ordered RuGe0.25Si0.75 [R3], under biaxial strain of +3.6% in the (11-20) plane | DFT (PBEsol) | E_strained − E_unstrained 40.43 meV/atom | mean in-plane stress (negative in compression) 12.87 GPa
ordered AlP0.5As0.5 [R3m], under biaxial strain of +3% in the (0001) plane | DFT (PBEsol) | E_strained − E_unstrained 19.71 meV/atom | mean in-plane stress (negative in compression) 4.706 GPa
TiVO4 [Pc], under biaxial strain of +2.25% in the (001) plane | PET-OMat-S (machine-learned potential) | E_strained − E_unstrained 9.389 meV/atom | mean in-plane stress (negative in compression) 6.061 GPa
HfNbS4, 2D sheet, +1.2% uniaxial strain along the shortest lattice vector | SevenNet-l3i5 (machine-learned potential) | E_strained − E_unstrained 1.035 meV/atom | uniaxial stress (tension positive) 0.774 N/m
In2GeSiO7 [Cm], +4.5% shear strain between [001] and [010] | DFT (PBEsol) | E_strained − E_unstrained 5.612 meV/atom | shear stress τ 3.218 GPa
MoPt [P-6m2], -3% (0001) biaxial strain, out-of-plane dimension fixed | PET-OMat-S (machine-learned potential) | E_strained − E_unstrained 50.69 meV/atom | mean in-plane stress (negative in compression) -19.00 GPa
S [P3121], +2.25% biaxial strain in the (0001) plane, other dimensions held | PET-OMAD-S+D3(BJ) (machine-learned potential) (remark: doubtful: it relaxed to a cell whose proportions differ from the given one's by over 8%) | E_strained − E_unstrained 2.016 meV/atom | mean in-plane stress (negative in compression) 0.520 GPa
PbSiC2 [P3m1], under biaxial strain of -1% in the (10-10) plane | PET-OMat-S (machine-learned potential) | E_strained − E_unstrained 2.961 meV/atom | mean in-plane stress (negative in compression) -3.369 GPa
high quartz (SiO2), under biaxial strain of +0.8% in the (10-10) plane | MACE-MPA-0 (machine-learned potential) | E_strained − E_unstrained 1.202 meV/atom | mean in-plane stress (negative in compression) 1.717 GPa
InGa3Al2N6 [Cm], +2.25% shear, axes [100] and [010] | PET-OMat-S (machine-learned potential) | E_strained − E_unstrained 1.837 meV/atom | shear stress τ 2.195 GPa
Mg3CdO4 [Pm-3m], -0.5% biaxial strain in the (111) plane | AM05 | E_strained − E_unstrained 0.607 meV/atom | mean in-plane stress (negative in compression) -1.618 GPa
ZnSe, under biaxial strain of +1% in the (111) plane | DFT (PBE) | E_strained − E_unstrained 1.526 meV/atom | mean in-plane stress (negative in compression) 1.141 GPa